Simulation summary

Q: What does rev-vdW-DF2 give for the reaction SiH3CH3* → CH3* + SiH3* on Si-terminated PtSi(011) (axes b < a < c) precovered with 6.3 Cl per nm² (1.58 nm² cell) (remark: this method missed its lab check on clean surfaces' barriers; only an estimate, as no saddle converged)?
A: The transition-state energy relative to the gas-phase reactant is 1.86 eV.